DFT results

[r2SCAN on r2SCAN+rVV10 geometries] clean W(110), surface W atom (bonded to 10 W, and to N of the adsorbate; 0.1 Å above the adsorbate-free surface's top heavy atom; one of 2 alike) beside intact adsorbed 1,2,4-triazole, at a coverage of 0.88/nm²: ground-state Bader charge of W = 0.32 e, q_Bader(W) with the core hole (hole charge included) = -0.25 e